Computed values

diamond cubic Si (space group Fd-3m), interstitial Os, charge +1, spin 1/2, about D2d symmetry, nucleus: Si with 4 Si at 2.35 to 2.36 Å, 4.53 Å from the atom with the most spin, mean of 4 alike by HSE06 (remark: sensitive to the k-mesh) => net spin on the atom (in its Voronoi cell) 0.018 electrons, net s spin on the atom (in its PAW sphere) 0.003 electrons, net p spin on the atom (in its PAW sphere) 0.006 electrons
m-hafnium oxide, O_i–Si_Hf pair, charge -1, spin 1/2, about C1 symmetry, nucleus: Hf with 7 O at 2.06 to 2.20 Å, 2.14 Å from the atom with the most spin by r2SCAN on HSE06 geometries (remark: this charge is never the stable one) => net spin on the atom (in its Voronoi cell) 0.000 electrons
4H-silicon carbide (space group P6_3mc, no. 186), v_Si–Cl_C pair, 4H polytype, charge 0, spin 1/2, on the hexagonal site of C and the quasi-cubic site of Si, about C1 symmetry, nucleus: Si with 4 C at 1.83 to 1.90 Å, 1.83 Å from the atom with the most spin by DD-PBE0 on HSE06 geometries => net spin on the atom (in its Voronoi cell) 0.008 electrons
alpha-quartz silica (space group P3_221, no. 154), H_i–N_O pair, charge -1, spin 1/2, about C1 symmetry, nucleus: Si with 4 O at 1.59 to 1.62 Å, 3.85 Å from the atom with the most spin by r2SCAN on HSE06 geometries (remark: this charge is never the stable one) => net spin on the atom (in its Voronoi cell) 0.013 electrons
beta-Si3N4 (space group P63/m), P on Si's site next to interstitial H, charge +1, spin 1/2, about C1 symmetry, nucleus: P with 4 N at 1.65 to 1.66 Å, part of the defect, 3.11 Å from the atom with the most spin by DD-PBE0 on HSE06 geometries (remark: this charge is never the stable one) => net spin on the atom (in its Voronoi cell) 0.001 electrons